Calculations on copper metasilicate (No. 57) (double counting: following, bands: pbesol, kelvin: 600) with PBEsol+DMFT at 600 K, paramagnetic yield a paramagnet's largest lasting local moment along one axis by DMFT of 0.90 μB and a largest instantaneous local moment along one axis by DMFT of 0.94 μB.
With r2SCAN+DMFT at 600 K, paramagnetic, we obtain for Cu2SiO4 (No. 141) (double counting: following, bands: r2scan, kelvin: 600) a paramagnet's largest lasting local moment along one axis by DMFT of 0.87 μB and a largest instantaneous local moment along one axis by DMFT of 0.94 μB.